First-principles data

According to transition-state theory on HSE06-D3(BJ)//r²SCAN+rVV10, tetraisopropoxohafnium adsorbed on a full inhibitor layer of acetic acid (bound by AcOH + OH* → C2H3O2* + H2O; 3.4 per nm²), less one molecule per cell, on a-SiO₂ slab with 4.1 surface OH per nm² (cell footprint 1.45 nm²) (remark: not checked against measurements; one patch of a glass that a learned potential made; the slab has a lower form; with estimated vibrations) has an E_a(molecular desorption, 250 °C) in the Arrhenius rate law of 1.56 eV, a log10[k_des,mol (s⁻¹)] at 150 °C of 3.1, a log10[k_des,mol (s⁻¹)] at 250 °C of 6.6 and a log10[k_des,mol (s⁻¹)] at 350 °C of 9.0. At the transition-state theory on r²SCAN+rVV10 level, RuO4 adsorbed on a full inhibitor layer of hexafluoroacetylacetone (enol) (bound by Hhfac + NH2* → C5HO2F6* + NH3; 1.7 per nm²), less one molecule per cell, on amorphous Si₃N₄ with 4.3 NH₂ and 4.3 NH per 100 Å² of surface (cell footprint 1.16 nm²) (remark: not checked against measurements; one patch of a glass that a learned potential made; the slab has a lower form; with estimated vibrations) shows an E_a(molecular desorption, 250 °C) in the Arrhenius rate law of 0.67 eV, a log10(A_des / s⁻¹) for molecular desorption at 250 °C of 15.4, a log10[k_des,mol (s⁻¹)] at 150 °C of 7.4, a log10[k_des,mol (s⁻¹)] at 250 °C of 8.9 and a log10[k_des,mol (s⁻¹)] at 350 °C of 9.9.